First-principles data

rev-vdW-DF2 predicts that a bilayer of WSiGeN4 (N-Ge-N-W-N-Si-N from the bottom) on WSiGeN4 (N-Si-N-W-N-Ge-N from the bottom) midway between AbBcBbA BaAcAaB and AbBcBbA CbBaBbC stacking (stacking notation starts at the bottom, capitals mark anions) (remark: not checked against measurements) has a ΔE vs. AbBcBbA BaAcAaB stacking of 27.80 meV per unit cell and a perpendicular distance between facing atomic planes of neighbouring layers of 2.998 angstrom.